1. AlCu₂Co(112̄0) (No. 160), 6.5 Å slab: r²SCAN density of states within about 0.2 eV of the Fermi level 0.406 states/eV per atom, spin polarisation near the Fermi level -29.23 %, largest spin moment on one atom 1.801 μB
2. Al₂RhNb, slab cut parallel to the (110) plane, ~8 Å thick, indexed on the ordered crystal's axes: vdW-DF3-opt1 density of states within about 0.2 eV of the Fermi level 0.636 states/eV per atom
3. Al₂CoFe (No. 225): r²SCAN density of states within about 0.2 eV of the Fermi level 0.677 states/eV per atom, mean Fermi velocity 3.612 10⁵ m/s
4. NaCl-type YS(001), 8.2 Å slab: r²SCAN density of states within about 0.2 eV of the Fermi level 0.320 states/eV per atom
5. NiPd₂RuGe₂(001) (No. 137), 6.4 Å slab: r²SCAN (remark: doubtful) density of states within about 0.2 eV of the Fermi level 1.103 states/eV per atom
6. AgHf(001) (No. 129), 13.1 Å slab: GGA-PBEsol density of states within about 0.2 eV of the Fermi level 0.920 states/eV per atom
7. V₂Ti₂CN₃ (No. 166): HSE density of states within about 0.2 eV of the Fermi level 0.416 states/eV per atom
8. WRbCl₆(112̄0) (No. 166), 14.2 Å slab: GGA-PBEsol density of states within about 0.2 eV of the Fermi level 1.375 states/eV per atom
9. Ga₂Pt₂Ca(100) (No. 129), 4.1 Å slab: HSE (remark: doubtful) density of states within about 0.2 eV of the Fermi level 0.234 states/eV per atom
10. ZrScP₂(112̄0) (No. 166), 9.2 Å slab: r2SCAN+SOC density of states within about 0.2 eV of the Fermi level 0.317 states/eV per atom
11. InPdBa(001) (No. 12), 22.8 Å slab: HISS density of states within about 0.2 eV of the Fermi level 0.535 states/eV per atom
12. InAgCa₂(100) (No. 51), 10.5 Å slab: GGA-PBEsol (remark: doubtful) density of states within about 0.2 eV of the Fermi level 0.706 states/eV per atom